First-principles data

Crystal  Symmetry  Functional  Surface energy γ [J m⁻²]
intermetallic SrMg₂Au₄(312) surface  I4/mmm  r2SCAN meta-GGA  0.9